We ran ωB97M-V//ωB97X-D3(BJ) on gaseous HfCl3(NHMe2) (name: trichloro(dimethylamine)hafnium) (remark: not checked against measurements) and found that its EA_ad is 0.76 eV.
When S trapped at a vacancy in iridium [Fm-3m, #225] (S next to 8 Ir) is calculated with r2SCAN, the d_min(S-Ir) is 2.36 Å and the off-centre distance of sulfur from the closest ideal iridium site (vacated) is 0.61 Å.
We ran ωB97M-V//ωB97X-D3(BJ) on gaseous BH (name: boron monohydride) (remark: more diffuse functions might bind the anion more) and found that its B 2p character of the added electron's orbital in the geometry-optimised anion is 99 % and its rms radius of the added electron's orbital at the anion equilibrium geometry is 2.3 Å.
We ran r2SCAN-D4//ωB97X-D3(BJ) on the gas-phase dissociative ionization e⁻ + AlHMe2 → AlMe2⁺ + H + 2 e⁻ (remark: not checked against measurements) and found that its E_th (thermochemical, 0 K) is 9.71 eV.
When a C–N defect pair (C_O–N_O) in monoclinic hafnium(IV) oxide (charge 0, spin 1/2, on the O site with 4 Hf at a mean 2.20 Å and the O site with 3 Hf at a mean 2.08 Å, about C1 symmetry, nucleus: C with 1 N at 1.46 Å and 3 Hf at 2.14 to 2.31 Å, part of the defect and with the most spin) is calculated with HSE06 (remark: this charge is never the stable one), the A_iso(¹³C) is 57.9 MHz, the axial component b of the carbon-13 hyperfine tensor (A∥ = a + 2b) is 51.4 MHz, the Voronoi atomic spin population ρ is 0.595 electrons, the N_s↑ − N_s↓ in the atom's PAW sphere is 0.018 electrons and the N_p↑ − N_p↓ in the atom's PAW sphere is 0.278 electrons.
We ran LAK on r2SCAN geometries on a Zn atom (bonded to 4 O; 2.33 Å from the defect) at an O vacancy holding one H (charge -1; as H on metal; the missing O was bonded to 1 In, 1 Ga and 2 Zn; nearest metals In at 1.4 Å, In at 2.1 Å, In at 2.1 Å, Zn at 3.0 Å and Ga at 3.4 Å) in a-In–Ga–Zn–O with cation ratio In:Ga:Zn = 4:2:3 (remark: such values missed their lab check; a learned potential made the glass; metals trap two of the electrons, and in HSE06 such forms are almost never as stable as charge +1) and found that its ⁶⁷Zn quadrupolar coupling constant C_Q is 32.5 MHz.
When Co on Pt's site at the top of the slip by 1/6[11-2] on (111) in platinum [Fm-3m, #225] is calculated with PBEsol on r2SCAN geometries (remark: not checked against measurements), the ΔE_seg (site adjacent to the fault plane, nearest position, negative = segregation favored) is 0.058 eV and the minimum segregation energy among sites near the fault, negative if attractive is -0.028 eV.
When interstitial B in bixbyite In2O3 [Ia-3] (in the lowest form on its migration path) is calculated with PBEsol (remark: a rival form or path lies close; not checked against measurements), the ΔV_rel (q = +3, E_F = E_V) is 16.6 Å3 and the charge-state +3 relaxation volume, Fermi level pinned to the conduction band edge is 32.5 Å3.
We ran optB88-vdW//rev-vdW-DF2 on the reaction Al(CH3)2* + Ti(CH3)Cl3* → Al(CH3)2Cl* + Ti(CH3)Cl2* on Al-terminated γ-TiAl(110) (remark: this method puts whole depositions too far uphill) and found that its ΔE_rxn (species adsorbed separately) is 0.11 eV.
When an O atom (bonded to 1 In, 1 Ga and 2 Zn; 3.89 Å from the defect) at an O vacancy (charge +2; the missing O was bonded to 1 In, 1 Ga and 1 Zn; nearest metals Zn at 2.1 Å, Ga at 2.7 Å, In at 2.9 Å, Zn at 3.4 Å and Ga at 3.5 Å) in amorphous In-Ga-Zn oxide (In:Ga:Zn = 1:2:1) is calculated with r2SCAN (remark: not checked against measurements; a learned potential made the glass; includes a lasting rearrangement of the glass; without the cell's charged background, about 0.2 eV higher per unit of positive charge; with the core hole its sign may differ), the O 1s XPS binding energy shift (initial-state approximation) referenced to the mean of all O sites in the defect-free film is 0.04 eV and the O 1s binding energy shift without final-state effects, relative to the same atom in the absence of the defect is -0.17 eV.
When the gas-phase reaction Si(CH3)3(N(CH3)2) + cyclo[NHSiH2NHSiH2] → Si(CH3)3(cyclo[NSiH2NHSiH2]) + HN(CH3)2 (second reactant: a molecular model of a silazane ring of two Si; surface modeled: silicon nitride) is calculated with ωB97X-D3(BJ), the Si-N distance (new bond, first product) is 1.73 Å, the BO_Mayer(Si–N) of the new bond in product 1 is 1.06, the q_Hirshfeld(Si) at the reaction site in the first product is 0.43 e, the r_H–N (new bond in product 2) is 1.01 Å and the Mayer bond order (MBO) of the newly formed H–N bond in the second product is 0.98.
We ran r2SCAN on r2SCAN+rVV10 geometries on a surface Mo atom (bonded to O and 10 Mo, and to Cl of the adsorbate; 1.1 Å below the adsorbate-free surface's top heavy atom; one of 4 alike) beside reacted MoOCl4 (split into Cl3MoO (on Mo and O) and Cl (on Mo)) on Mo(110), with half a layer of O in threefold hollows (2×1) (coverage 0.89 per nm²) (remark: other products may be lower) and found that its ground-state Bader charge of Mo is 0.44 e, its Q_Bader of Mo (final state, incl. core-hole charge) is 0.01 e and its range (max − min) of Mo 3d5/2 shifts over like atoms in the initial-state approximation is 0.13 eV.
We ran rev-vdW-DF2 on the reaction Co(CH2CHCH2)(CO)3* → Co(CH2CHCH)(CO)3* + H* on Co/Si-terminated CoSi(100) (remark: this method puts whole depositions too far uphill) and found that its ΔE_rxn (species adsorbed separately) is -0.29 eV.
When an ordered monolayer of the alcohol C12H26O (R-OH → RO* + H*, R = dodecyl, H* on a surface anion) on (-111) face of bare monoclinic ZrO2 (2.25 molecules per nm², 1 per cell) is calculated with optB88-vdW on rev-vdW-DF2 geometries (remark: this kind of calculation missed its lab check; such changes were mostly too negative), the surface-dipole contribution to the work function change on coating (vacuum-level step, no band bending) is -0.55 eV.
We ran HSE06 on r2SCAN+rVV10 geometries on layered hexagonal (held flat) AlN with Cr on 25% of the cation sites (stress-free, one quasi-random Al36Cr12N48 cell) (remark: this method missed its lab check; an electronic state is unsure) and found that its calculated energy gap (counting any defect levels) is 1.8 eV.
When the gas-phase reaction InMe2Cl + HF → InMeFCl + CH4 is calculated with transition-state theory on PBE0-D3(BJ) (remark: not checked against measurements; the barrier from the reactants' complex may be much higher), the log10 of the pseudo-first-order rate constant in s⁻¹ at 100 Pa of co-reactant and 200 °C is 0.6, the log10 of the pseudo-first-order rate constant in s⁻¹ at 100 Pa of co-reactant and 300 °C is 1.0 and the log10 of the pseudo-first-order rate constant in s⁻¹ at 100 Pa of co-reactant and 400 °C is 1.4.
We ran ωB97M-V//ωB97X-D3(BJ) on the gas-phase dissociation SnCl2(NMe3) → SnCl(NMe3) + Cl (remark: not checked against measurements) and found that its dissociation energy at 0 K is 4.19 eV.
We ran r2SCAN+rVV10 on the band of the Hf-N stretch of N bonded to two C and Hf (mixed with the rock of CH3 bonded to C; skeletal bend at N bonded to two C and Hf; 2 modes per cell) at the reacting site after the step Hf(NEtMe)4 → Hf(NEtMe)3* + NEtMe* on bare p(2x2) Si(100) slab with buckled Si–Si dimers (1.2 nm² cell) (remark: the product may have lower forms) and found that its mean length of the bonds involved in the stretch is 2.001 Å, its longitudinal interatomic force constant (Cartesian IFC) of the bond is 19.6 eV/Å² and its fraction of the band's vibrational character from the assigned motion is 30 %.
We ran ωB97M-V//ωB97X-D3(BJ) on the splitting of a free CF3CHF molecule into neutral C2HF3 and F fragments (parent molecule: 1,2,2,2-tetrafluoroethyl radical) (remark: not checked against measurements) and found that its dissociation energy at 0 K is 2.89 eV.
When the aqueous conversion of [Cr(HO2)(OH)(H2O)4]⁺ (octahedral, quartet, ligand bound by 1 O, protonated at O) to [Cr(O2)(H2O)4]⁺ (octahedral, quartet, ligand bound by 2 O) (balanced by liquid water; ligand, in any protonation state: peroxide) is calculated with r2SCAN-D4/SMD//B3LYP-D4 with no outer waters (remark: not checked against measurements), the standard Gibbs energy difference (products − reactants) at 25 °C is 7.4 kJ mol⁻¹.
We ran HSE06 on a Ti–vacancy defect pair (Ti_Si–V_Si) in 4H-carborundum (4H polytype, charge -2, spin 1, on the hexagonal site of Si and the quasi-cubic site of Si, about Cs symmetry, nucleus: Si with 4 C at 1.84 to 1.91 Å, 3.65 Å from the atom with the most spin) (remark: the isotropic part lacks core polarization) and found that its isotropic hyperfine interaction with the ²⁹Si nucleus is 12.2 MHz and its anisotropic HF interaction constant b for ²⁹Si (defined by A∥ = a + 2b) is 0.11 MHz.
When Sn substitutional at the Mo site of freestanding single-layer 2H-MoSe2 is calculated with r2SCAN+rVV10 (remark: not checked against measurements), the formation energy when neutral (from α-Sn and bcc Mo) is 4.31 eV.
When Al5 W1(10-11) surface [P6_322, #182] (outer planes as cut: Al/Al/Al/Al at depths of 0.0/0.3/0.6/1.0 Å, number 1 by rising energy of 3 such terminations, which differ deeper down) is calculated with rev-vdW-DF2 (remark: not checked against measurements), the surface energy (at mid-range chemical potentials) is 1.6 J/m², the surface energy (Al-poor limit) is 1.7 J/m² and the surface energy (Al-rich limit) is 1.5 J/m².
We ran rev-vdW-DF2//r2SCAN+rVV10 on the reaction Ru(chd)(CO)3 → Ru(chd)(CO)2* + CO* (Ru(chd)(CO)3 = tricarbonyl(1,3-cyclohexadiene)ruthenium) at a full inhibitor layer of acetylacetone (enol) (bound by Hacac → C5H7O2* + ½ H2; 3.4 per nm²) on bare TiN(100) (1.78 nm² cell) (remark: not checked against measurements; from a constrained structure, not a true saddle; its electronic state is in doubt) and found that its activation barrier relative to the adsorbed state is 3.54 eV.
We ran B3LYP-D4/C-PCM on the first transition state in the aqueous cleavage of the Hf-O bond of Hf(OH)3-OTi(OH)3 (a cluster model of doped or mixed HfO2) by H3PO4 (3 further explicit waters, etchant at 1 mol/L, a path on which the metal first binds the new group; at this point: Hf-O forms) and found that its Hf-O bond distance (bond to the leaving group) is 2.033 Å, its imag. freq. (abs. value) is 34 cm⁻¹, its forming Hf–O bond distance is 3.400 Å and its angle θ between the incipient bond and the bond to the leaving group (LG) is 74 °.
When a Zn atom (bonded to 4 O; to 3 O without the defect; 3.42 Å from the defect) at an O vacancy (charge +2; the missing O was bonded to 1 Ga and 3 Zn; nearest metals Ga at 2.1 Å, Zn at 2.4 Å, Zn at 2.4 Å, Zn at 2.6 Å and Zn at 2.9 Å) in a-In–Ga–Zn–O with cation ratio In:Ga:Zn = 1:3:6 is calculated with r2SCAN (remark: not checked against measurements; a learned potential made the glass; includes a lasting rearrangement of the glass; without the cell's charged background, about 0.2 eV higher per unit of positive charge; with the core hole its sign may differ), the Zn 1s XPS binding energy shift (initial-state approximation) referenced to the mean of all Zn sites in the defect-free film is 0.35 eV and the Zn 1s binding energy shift without final-state effects, relative to the same atom in the absence of the defect is 0.07 eV.
When an O atom (bonded to H and C, and to Rh of the surface) of intact adsorbed EtOH on pristine rhodium (111) substrate (coverage 1.01 per nm²) is calculated with RPBE ΔSCF on r2SCAN+rVV10 geometries, the O 1s binding energy (referenced to the Fermi level, calibrated to one measured line) is 532.74 eV.
We ran CCSD(T)//ωB97X-D3(BJ) on the gas-phase dissociative ionization e⁻ + HfCpMe → HfCp + CH3⁺ + 2 e⁻ (remark: not checked against measurements; spin-contaminated) and found that its E_th (thermochemical, 0 K) is 12.75 eV.
When an In atom (bonded to 5 O; to 6 O without the defect; 2.78 Å from the defect) at an O vacancy (charge 0; the missing O was bonded to 3 In and 1 Zn; nearest metals In at 1.5 Å, In at 2.0 Å, Zn at 2.8 Å, In at 2.8 Å and In at 3.3 Å) in amorphous InGaZnO4 of low density (5.24 g/cm³) is calculated with r2SCAN (remark: not checked against measurements; a learned potential made the glass; with the core hole its sign may differ), the In 1s XPS binding energy shift (initial-state approximation) referenced to the mean of all In sites in the defect-free film is -0.52 eV and the In 1s binding energy shift without final-state effects, relative to the same atom in the absence of the defect is -0.06 eV.
We ran CCSD(T)//ωB97X-D3(BJ) on the gas-phase dissociative electron attachment e⁻ + MoMe3 → MoMe2 + CH3⁻ (remark: not checked against measurements) and found that its E_th (thermochemical, 0 K) is 2.43 eV.
We ran optB88-vdW//r2SCAN+rVV10 on bis(diethylamino)silane adsorbed on a full inhibitor layer of (dimethylamino)trimethylsilane (bound by SiMe3(NMe2) + H* → SiC3H9* + C2H7N; 2.8 per nm²), less one molecule per cell, on amorphous SiO2 with 4.1 OH per nm² (1.45 nm² cell) (remark: not checked against measurements; one patch of a glass that a learned potential made; the slab has a lower form) and found that its non-dissociative adsorption energy (negative if bound) is -1.01 eV.
We ran PW6B95-D3(BJ)//ωB97X-D3(BJ) on the gas-phase abstraction Ru(dmbd)(CO)3 + OH → Ru(CH3C(CH2)C(CH2)CH2)(CO)3 + H2O (dmbd: 2,3-dimethylbutadiene) (remark: the same calculation in ωB97M-V missed its lab check on transition metals' reaction enthalpies) and found that its H(products) − H(reactants) at 298 K is -104.0 kJ mol⁻¹.